{"formula": "lautite (AsCuS)", "case": "(110) surface plane, 5.3 Å film", "xc": "GGA-PBEsol", "ionisation energy [eV]": 5.31}
{"formula": "As₂K₅Rb", "sg": "P3m1", "case": "(112̄0) surface plane, 5.8 Å film", "xc": "r²SCAN", "ionisation energy [eV]": 1.85}
{"formula": "HgMg₂Se₅Zn₂", "sg": "I4̄m2", "case": "(100) surface plane, 4.1 Å film", "xc": "HSE", "ionisation energy [eV]": 6.11}
{"formula": "CsK2Cl3", "sg": "Immm", "case": "(010) surface, 9.8 Å film", "xc": "GGA-PBEsol", "ionisation energy [eV]": 5.99}
{"formula": "HLaS₂", "sg": "P2₁/m", "case": "(010) surface plane, 13.2 Å film", "xc": "HSE", "ionisation energy [eV]": 6.17}
{"formula": "Pb₂S₃Se₃Sn₄", "sg": "P3̄m1", "case": "(101̄0) surface plane, 10.8 Å film", "xc": "GGA-PBEsol", "ionisation energy [eV]": 4.65}
{"formula": "cotunnite-type MnF2", "sg": "Pnma", "case": "(001) surface, 10.3 Å film", "xc": "HSEsol", "remark": "not the ground state; doubtful: the cells may differ in a second way, such as a distortion that only some of them made, so their differences needn't come from the stated change", "ionisation energy [eV]": 7.42}
{"formula": "Cd₂HgSe₂Te", "sg": "P3m1", "case": "(112̄0) surface plane, 4.4 Å film", "xc": "r2SCAN+D3(BJ)", "ionisation energy [eV]": 5.64}
{"formula": "CsTlO2", "sg": "R-3m", "case": "(11-20) surface, 5.3 Å film", "xc": "revTPSS", "ionisation energy [eV]": 4.05}
{"formula": "BaO", "case": "(10-10) film, about 8 Å thick, with Sr for the outermost Ba", "xc": "rev-vdW-DF2", "ionisation energy [eV]": 3.44}
{"formula": "AsPSr₂Zn", "sg": "Cmc2₁", "case": "(110) surface plane, 16.3 Å film", "xc": "optB88-vdW", "ionisation energy [eV]": 2.98}
{"formula": "Cd2SnS2Se", "sg": "P3m1", "case": "(11-20) surface, 7.9 Å film", "xc": "HISS", "ionisation energy [eV]": 5.17}
{"formula": "NbS₈Sn₃", "case": "2D form", "xc": "HSE", "remark": "doubtful: the k-points may have missed a band edge, or a crossing of bands", "ionisation energy [eV]": 5.83}
{"formula": "GeSc₂Te₄", "sg": "I4̄m2", "case": "(100) surface plane, 11.6 Å film", "xc": "HSEsol", "ionisation energy [eV]": 5.20}
{"formula": "CsF₅Rb₄", "sg": "C2/m", "case": "(010) surface plane, 4.0 Å film", "xc": "HSE", "ionisation energy [eV]": 6.85}
{"formula": "KZnP", "case": "(11-20) film, about 8 Å thick", "xc": "PBEsol+D3(BJ)", "ionisation energy [eV]": 3.85}
{"formula": "Mo₄S₈Se₂Ti", "sg": "Cm", "case": "2D form, 1 layer", "xc": "rVV10", "remark": "doubtful", "ionisation energy [eV]": 5.85}
{"formula": "zircon lutetium vanadate", "case": "(100) surface plane, 3.5 Å film", "xc": "HISS+SOC", "ionisation energy [eV]": 8.79}
{"formula": "Hg₃MgS₃Se", "sg": "R3m", "case": "(112̄0) surface plane, 8.3 Å film", "xc": "HSE", "ionisation energy [eV]": 6.22}
{"formula": "CdSe₂Te₂Zn₃", "sg": "P3m1", "case": "(112̄0) surface plane, 6.3 Å film", "xc": "GGA-PBEsol", "ionisation energy [eV]": 5.60}
{"formula": "Rb2K2BeAs2", "case": "(11-20) film, about 8 Å thick (on the ordered crystal's own axes), with Mg for the outermost Be", "xc": "HISS", "ionisation energy [eV]": 3.26}
{"formula": "AcZnAsO", "sg": "P4/nmm", "case": "(101) surface, 3.8 Å film", "xc": "BEEF-vdW", "ionisation energy [eV]": 3.88}
{"formula": "SSeTeZn₃", "sg": "Imm2", "case": "(100) surface plane, 10.1 Å film", "xc": "HSEsol", "ionisation energy [eV]": 5.86}
{"formula": "LaLuO₃ (lanthanum lutetium oxide)", "sg": "P3m1", "case": "(112̄0) surface plane, 7.5 Å film", "xc": "GGA-PBEsol", "ionisation energy [eV]": 4.20}